Computed values

formula; space group; system; functional; remark; result
SiO2; P3121; cleavage on the (11-20) plane, α-quartz structure, a corrugated cut whose sides interlock by 1.05 Å, with O outermost on both sides; PBEsol on rescaled r2SCAN geometries; "not checked against measurements; may be of another magnetic state"; rigid-block cohesive strength estimated at the separation of maximum traction in r2SCAN 50.9 GPa
BP; F4̄3m; cleavage fracture on (100) planes, cut between atomic planes 1.13 Å apart, with P outermost on one side and B on the other; PBEsol on rescaled r2SCAN geometries; not checked against measurements; rigid-block cohesive strength estimated at the separation of maximum traction in r2SCAN 66.5 GPa
BeO; P63mc; cleavage on the (0001) plane, wurtzite structure, cut between atomic planes 1.65 Å apart, with Be outermost on one side and O on the other; PBEsol on rescaled r2SCAN geometries; not checked against measurements; rigid-block cohesive strength estimated at the separation of maximum traction in r2SCAN 55.6 GPa
BeSe; F4̄3m; cleavage fracture on (111) planes, cut between atomic planes 2.24 Å apart, with Be outermost on one side and Se on the other; r²SCAN; not checked against measurements; "critical cleavage stress σc for rigid separation 18.8 GPa; opening δ at σ_max 0.65 Å"